crystal	symmetry	method	remark	formation energy per atom [eV per atom]
CuPdSbO	P4/nmm	WC	doubtful: it includes the strain energy of another functional's geometry	-0.30
ZnRb2Cl2Br2	I4/mmm	LDA	-	-1.79
Sc2NiZn3	R-3m	rSCAN	doubtful: it includes the strain energy of another functional's geometry	-0.42
CuTiZr	P4/nmm	HSE06	-	-0.10
AlTaZrC	P-3m1	r²SCAN	-	-0.67
Sc4As3Se	Cmmm	HSE06	doubtful: it includes the strain energy of another functional's geometry	-1.70
Cr2Ga	I4/mmm	r²SCAN	-	0.13
RhZrHf2	P4/mmm	optB88-vdW	-	-0.47
SnInIr2	P4/mmm	LAK	-	-0.06
Li2NaRbTe2	P4mm	PBEsol	-	-1.00
V2TaHfGe2	P4mm	PET-OMAD-S (machine-learned potential)	-	-0.56
AlGa2AuAs4	I-42m	PET-OMAD-S (machine-learned potential)	-	-0.13